Simulation summary

GeHfRu [No. 46]; HSEsol; density of states within about 0.4 eV of the Fermi energy: 0.254 states/eV per atom
Ga₃Hf₅ [No. 193], on the lattice of Y5Ga3; DFT-LDA; density of states within about 0.4 eV of the Fermi energy: 0.996 states/eV per atom
BaBi₄CaHg₂ [No. 74]; DFT-LDA (remark: doubtful); density of states within about 0.4 eV of the Fermi energy: 0.441 states/eV per atom
NbSe₁₀Ta₄ [No. 8]; r2SCAN meta-GGA; density of states within about 0.4 eV of the Fermi energy: 0.572 states/eV per atom
HfB12 [Fm-3m]; GGA-PBEsol; density of states within about 0.4 eV of the Fermi energy: 0.098 states/eV per atom; isotropic shear modulus μ (Hill approximation): 205.8 GPa; Hill Young's modulus EH: 482.1 GPa; C11: 440.0 GPa; C12: 146.4 GPa; C44: 258.1 GPa
MgPtRhSc [No. 216]; r2SCAN meta-GGA; density of states within about 0.4 eV of the Fermi energy: 0.485 states/eV per atom
AgCu₂GaTe₄ [No. 38]; MS-PBEl; density of states within about 0.4 eV of the Fermi energy: 0.475 states/eV per atom
Pt2Pd8MgInGe2 [I4/mmm], +3.6% biaxial strain in the (001) plane; GGA-PBEsol; density of states within about 0.4 eV of the Fermi energy: 0.581 states/eV per atom; strain energy per atom: 18.09 meV per atom; average in-plane stress (σxx + σyy)/2 (tensile > 0): 5.215 GPa